DFT results

Compound & System & Theory & Remark & Result \\
\hline
a-InGaZnO4 at a low density of 4.75 g/cm³ & O atom (bonded to 2 Ga and 1 Zn; 3.09 Å from the defect) at interstitial H (charge -1; as H on metal; nearest metals In at 1.8 Å, Ga at 2.7 Å, Zn at 2.8 Å, Ga at 3.1 Å and In at 3.3 Å) & HSE06 on r²SCAN geometries & such values missed their lab check; a learned potential made the glass; usually not the lowest form at this charge & nuclear quadrupole coupling constant C_Q of ¹⁷O 4.34 MHz \\
amorphous In-Ga-Zn oxide (In:Ga:Zn = 2:2:1) & O atom (bonded to 3 In and 1 Ga at 1.84 to 2.34 Å), defect-free, quenched sample 7 & HSE06 on r²SCAN geometries & such values missed their lab check; a learned potential made the glass & nuclear quadrupole coupling constant C_Q of ¹⁷O -2.46 MHz \\
a-In–Ga–Zn–O with cation ratio In:Ga:Zn = 2:1:2 & O atom (bonded to 1 In, 1 Ga and 1 Zn; 2.80 Å from the defect) at interstitial H (charge +1; as a hydroxyl; nearest metals Zn at 2.5 Å, Zn at 2.5 Å, Zn at 2.5 Å, In at 2.6 Å and In at 2.7 Å) & HSE06 on r²SCAN geometries & such values missed their lab check; a learned potential made the glass; the structure isn't a minimum in HSE06 & nuclear quadrupole coupling constant C_Q of ¹⁷O 4.30 MHz \\
amorphous In-Ga-Zn oxide (In:Ga:Zn = 4:2:3) & O atom (bonded to 3 In and 1 Zn at 2.08 to 2.35 Å), defect-free, quenched sample 2 & r2SCAN & such values missed their lab check; a learned potential made the glass & nuclear quadrupole coupling constant C_Q of ¹⁷O 3.98 MHz; electric-field-gradient (EFG) asymmetry η 0.59 \\
a-In–Ga–Zn–O with cation ratio In:Ga:Zn = 3:1:2 & O atom (bonded to 1 In and 3 Zn; 2.83 Å from the defect) at interstitial H (charge -1; as a hydroxyl; nearest metals Zn at 2.3 Å, Zn at 2.5 Å, In at 2.8 Å, In at 2.8 Å and Zn at 2.9 Å) & HSE06 on r²SCAN geometries & such values missed their lab check; a learned potential made the glass; it may ionize in a larger cell; metals trap two of the electrons, and in HSE06 such forms are almost never as stable as charge +1 & nuclear quadrupole coupling constant C_Q of ¹⁷O 1.83 MHz \\
a-In–Ga–Zn–O with cation ratio In:Ga:Zn = 2:1:1 & O atom (bonded to 2 In and 1 Ga at 1.85 to 2.07 Å), pristine, quenched model 1 & LAK on r²SCAN geometries & such values missed their lab check; a learned potential made the glass & nuclear quadrupole coupling constant C_Q of ¹⁷O 4.36 MHz \\
a-In2O3 & O atom (bonded to 4 In; 3.83 Å from the defect) at interstitial H (charge -1; as a hydroxyl; nearest metals In at 2.2 Å, In at 2.4 Å, In at 2.5 Å, In at 3.0 Å and In at 3.4 Å) & r2SCAN & such values missed their lab check; a learned potential made the glass; it may ionize in a larger cell; metals trap two of the electrons, and in HSE06 such forms are almost never as stable as charge +1; the sign means little, as η is near 1 & nuclear quadrupole coupling constant C_Q of ¹⁷O -2.21 MHz; electric-field-gradient (EFG) asymmetry η 0.94 \\
amorphous InGaO_x (In/Ga = 1/1) & O atom (bonded to 2 In and 1 Ga at 1.81 to 2.14 Å), pristine, quenched model 2 & HSE06 on r²SCAN geometries & such values missed their lab check; a learned potential made the glass & nuclear quadrupole coupling constant C_Q of ¹⁷O 5.41 MHz \\
a-In–Ga–Zn–O with cation ratio In:Ga:Zn = 5:1:3 & O atom (neighbours Ga at 1.81 Å (which has 4 O), Zn at 1.93 Å (4 O), In at 2.08 Å (5 O); 2.86 Å from the defect) at an O vacancy holding one H (charge +1; as H on metal; the missing O was bonded to 2 In, 1 Ga and 1 Zn; nearest metals Ga at 2.0 Å, In at 2.3 Å, In at 2.5 Å, Zn at 2.5 Å and In at 3.4 Å) & HSE06 on r²SCAN geometries & such values missed their lab check; a learned potential made the glass & nuclear quadrupole coupling constant C_Q of ¹⁷O 4.74 MHz; electric-field-gradient (EFG) asymmetry η 0.29 \\
a-In–Ga–Zn–O with cation ratio In:Ga:Zn = 3:1:1 & O atom (bonded to 3 In and 1 Zn; 3.48 Å from the defect) at interstitial H (charge -1; as H on metal; nearest metals In at 1.8 Å, Ga at 1.8 Å, In at 3.1 Å, Ga at 3.1 Å and In at 3.4 Å) & LAK on r²SCAN geometries & such values missed their lab check; a learned potential made the glass; usually not the lowest form at this charge & nuclear quadrupole coupling constant C_Q of ¹⁷O -2.15 MHz \\
amorphous InZnO_x (In/Zn = 1/3) & O atom (bonded to 1 In and 3 Zn; to 4 Zn without the defect; 3.84 Å from the defect) at interstitial H (charge -1; as a hydroxyl; nearest metals Zn at 2.0 Å, Zn at 2.2 Å, Zn at 2.6 Å, In at 2.6 Å and Zn at 2.7 Å) & r2SCAN & such values missed their lab check; a learned potential made the glass; it may ionize in a larger cell; metals trap two of the electrons, and in HSE06 such forms are almost never as stable as charge +1 & nuclear quadrupole coupling constant C_Q of ¹⁷O 3.28 MHz; electric-field-gradient (EFG) asymmetry η 0.27 \\